Simulation summary

With r²SCAN+D4, we obtain for IAtCl2 [P-1] (remark: doubtful) an effective mass of electrons of 0.87 m0.

With GGA-PBEsol, we obtain for In2Au4SbBi [Cccm] a relative energy vs. Fmmm ordering of 9.696 meV atom⁻¹.

Calculations on ScTaP$_{2}$ [#123] with GGA-PBEsol yield a lowest Γ-point phonon frequency excluding acoustic modes (imaginary reported as negative) of 102.1 1/cm.

Calculations on BaBi$_{2}$Ta$_{2}$O$_{9}$ [#139] with GGA-PBEsol yield a median optical transition energy of 6.143 eV.

Calculations on Pt3Ag [Pmm2] with GGA-PBEsol yield a density of electronic states g(E) within roughly 0.2 eV on either side of the Fermi level of 1.226 states/eV per atom and a ⟨v$_{F}$⟩ of 3.071 10⁵ m/s.

Calculations on GeTiO$_{3}$ [#87] with r²SCAN yield a calculated band gap of 1.9 eV.

Calculations on NbInF$_{3}$ [#221] with HSE (remark: doubtful: a missing or small moment may come from starting with too little spin, or none) yield a calculated band gap of 0.0 eV.

Calculations on Mg$_{2}$Cu$_{2}$Si$_{3}$ [#12] with PET-OMat-S (machine-learned potential) yield a bulk modulus K of 81 GPa.

Calculations on Ti$_{6}$CoPd [#139] with HSE yield a bulk modulus K of 143 GPa.

Calculations on Nb$_{2}$Cr$_{3}$Mo$_{4}$ [#164] with GGA-PBEsol yield a formation energy of 0.1 eV/atom.

With PET-MAD-S 1.6 (machine-learned potential), we obtain for Cu$_{2}$Ga$_{2}$SeTe$_{3}$ [#8] a transverse elastic wave velocity in the polycrystal of 2.039 km s⁻¹ and a Debye temperature (elastic) of 228.8 K.

With PET-OMat-S (machine-learned potential), we obtain for L21 ZrCo$_{2}$Ga a Voigt–Reuss–Hill shear modulus of 68.84 GPa, a VRH-averaged elastic modulus E of 179.8 GPa, a c$_{11}$ of 230.5 GPa, a c$_{12}$ of 116.0 GPa, a c$_{44}$ of 77.85 GPa and a VRH Poisson's ratio of 0.306.